Within rev-vdW-DF2//r2SCAN+rVV10, the etch step (*O)TiF3 + HF(g) + H2O(g) → *OH + H2O(g) + TiF4(g) (HF breaking the last Ti-O back bond, with H2O as the proton's relay; once the site has reacted with 2 HF; Ti in place of the reacting Si atom; the site also has a dative bond to *OH) on (101) surface of α-cristobalite SiO2 with a single-silanol density of 4.9 nm⁻² (periodic slab with a lateral area of 1.63 nm²) (remark: r2SCAN+rVV10 missed its lab check on barriers; a higher saddle may lie on the way; the saddle covers only a later part of the step) is found to have an activation barrier (from an intermediate) of 0.60 eV, an E(TS) − E(separated reactants) of -0.67 eV and an overall energy barrier (largest increase from any state to a subsequent one, including desorption) of 1.60 eV.
Within ωB97M-V//r2SCAN+rVV10, the reaction Cl* + H* → HCl(g) (recombinative desorption) with one atom from each of two neighbouring top atoms that aren't dimerised (SiH-Cl and SiH-H) on hydrogen-passivated (2×1) reconstruction of the silicon (001) surface, outside the reaction site (2.36 nm² slab cell) (remark: r2SCAN+rVV10 missed its lab check on barriers; a lower path may exist) is found to have an activation barrier of 2.37 eV and a barrier for the back reaction of the adsorbed products of 1.50 eV.
Within rev-vdW-DF2//r2SCAN+rVV10, the etch step (*Ge)2SiCl2 + HCl(g) → (*Ge)SiCl3 + *GeH (HCl breaking the Si-Ge back bond; once the site has reacted with 1 Cl2) on (100) surface of Si0.5Ge0.5 in the 2×1 reconstruction with one Cl at each end of every dimer (Si center, neighbors before reaction Cl (2.03 Å), Cl (2.09 Å), Ge (2.37 Å) and Ge (2.43 Å), scission of the 2.37 Å bond, 1.22 nm² cell) (remark: r2SCAN+rVV10 missed its lab check on barriers; a lower path may exist; includes the strain of a crowded layer; one random arrangement of the alloy; other bonds change too) is found to have a ΔE‡ relative to the adsorbed reactants of 1.49 eV, an E(TS) − E(separated reactants) of 1.31 eV, a reverse barrier height of 1.35 eV and a largest energy rise from any state to a later one on the reaction profile (overall barrier) of 1.49 eV.
The reaction H* + H* → H2(g) (recombinative desorption) at two top atoms that surface each other across a trough (Al-H and N-H) on otherwise clean (10-10)-oriented AlN surface (1.23 nm² slab cell) was studied in ωB97M-V//r2SCAN+rVV10 (remark: r2SCAN+rVV10 missed its lab check on barriers), where its activation barrier equals 1.27 eV, its barrier for the back reaction of the adsorbed products equals 0.12 eV and its overall energy barrier including desorption (largest rise from any state to a later one) equals 1.41 eV.
The etch step (*N)2(*NH)Ge(NH2) + HF(g) → (*N)2(*NH)GeF + NH3(g) (HF replacing NH2; Ge in place of the reacting Si atom) on β-Si3N4(0001) with 6.0 NH2 and 6.0 NH per nm² (1.50 nm² cell) was studied in RPBE//r2SCAN+rVV10 (remark: r2SCAN+rVV10 missed its lab check on barriers; a higher saddle may lie on the way; the saddle covers only a later part of the step), where its ΔE‡ relative to the adsorbed reactants equals 1.13 eV and its E(TS) − E(separated reactants) equals 0.61 eV.
The reaction Hf(NMe2)4 → Hf(NMe2)3* + NMe2* (Hf(NMe2)4 = tetrakis(dimethylamido)hafnium) on amorphous MoO3, OH coverage 4.1 nm⁻² (native MoOx model) (lateral cell area: 1.46 nm²) was studied in rev-vdW-DF2//r2SCAN+rVV10 (remark: r2SCAN+rVV10 missed its lab check on barriers; an electron probably moves on adsorption; from a constrained structure, not a true saddle; one patch of a glass that a learned potential made), where its transition-state energy relative to the adsorbed state equals 0.74 eV.
The etch step *Hf + *OH + HBr(g) → *Hf-Br + H2O(g) (HBr turning OH into H2O) on aminated m-HfO2(001) (3.8 bridging NH2/nm², 3.8 bridging OH/nm²) (lateral cell area of 1.06 nm²) was studied in ωB97M-V//r2SCAN+rVV10 (remark: not checked against measurements; a lower path may exist; the surface is metastable, as it has a lower form), where its intrinsic barrier from the adsorbed state equals 0.15 eV and its energy of the transition state relative to the isolated reactants equals -0.08 eV.